DFT results

Task: estimate the DFT (LDA) result for Sr2SnTiO6 (Fm-3m) (remark: doubtful: it includes the strain energy of another functional's geometry).
Answer: E_form -3.05 eV/atom

Task: estimate the LAK result for AlB3P4 (C2/m) (remark: doubtful: it includes the strain energy of another functional's geometry).
Answer: E_form -0.03 eV/atom